crystal, symmetry, case, method, result, experiment
gadolinium zirconate (Gd2Zr2O7), Fd-3m, -, "HSE06, on the structure from r²SCAN, of the electrons alone, at long wavelengths", birefringence Δn calculated with HSE06 0.000; refractive index n (HSE06) 2.047, -
CePa2O7, R-3m, -, HSE06, calculated minimum direct band gap 3.02 eV, -
Cs4TeO5, I4, -, r2SCAN, volumetric mass density 5.15 g/cm³; decomposition energy (negative if stable) -63 meV/atom; cohesive energy (E_coh) 3.46 eV per atom, -
Y4GeSi3, Pmm2, -, r2SCAN, E_form -0.91 eV per atom, -
rock-salt thorium monoantimonide(100) surface, -, -, r²SCAN+rVV10, WF 3.48 eV, -
Zr3BN, Cmcm, -, r2SCAN, atomic volume 15.0 Å^3/atom, -
MgFeSn2O6, P1, -, r²SCAN+U, E_form -2.06 eV per atom, -
SmMnSi, P4/nmm, -, "r²SCAN, with independent particles", film extinction coefficient at 193 nm 1.95; film refractive index at 193 nm 1.58; absorber thickness for OD = 3 at λ = 193 nm 56 nm, -
RbAs, P212121, -, HSE06, calculated bandgap energy 1.25 eV, -
TiMnSb, P4/nmm, -, r2SCAN, E_form -0.40 eV per atom, -
NaLiAs2S4, P1, -, HSE06, calculated bandgap energy 1.98 eV, -
ordered Mg0.25Cd0.75S, P-43m, -, HSE06, "HSE06 BTE lattice thermal conductivity κ_L in the best-conducting direction at 300 K 10.13 W m-1 K-1; Δκ_L/κ_L from natural to isotopically pure composition (HSE06, 300 K) 3.3 %", -
rock-salt CaO, Fm-3m, -, "r²SCANh, of the electrons alone, at long wavelengths", birefringence magnitude 0.000; real part of the refractive index 1.837, "refractive index = 1.84 (NaCl type, average over various wavelengths)"
Ag3ZnF6, P21/c, -, r2SCAN, atomic volume 13.6 Å^3/atom, -
RbIF4, I4/mcm, (100) surface, r²SCAN+rVV10, γ_surf 0.20 J m⁻², -
La3CSb(112) surface, Cmcm, -, r2SCAN, γ_surf 0.67 J m⁻², -
MgRhP(11-21) surface, P-62m, -, r2SCAN, γ_surf 1.10 J m⁻², -
Sr3Ir2O9, R-3c, -, r2SCAN, calculated bandgap energy 1.05 eV, -
C2H5N3S2, P21, -, r²SCAN+rVV10, volumetric mass density 1.73 g/cm³; decomposition energy (negative if stable) 71 meV/atom; cohesive energy (E_coh) 4.14 eV per atom, -
B8 aluminum monophosphide, -, -, r2SCAN, E_form -0.44 eV per atom, "AlP (F-43m): formation enthalpy = -166.5 kJ/mol (single crystal, 298 K)"
Ti2Re(11-20) surface, P-3m1, -, r2SCAN, WF 4.50 eV, -
Y6BeSe5, C2/m, -, r2SCAN, E_form -1.74 eV per atom, -
cubic BaF2, Fm-3m, (331) surface, r2SCAN, γ_surf 0.45 J m⁻², "BaF2 (Fm-3m): surface energy = 0.28 J/m² (single crystal, solid-vapour)"
Ba3Zn2P4, C2/m, -, r²SCAN+rVV10, atomic volume 25.5 Å^3/atom, -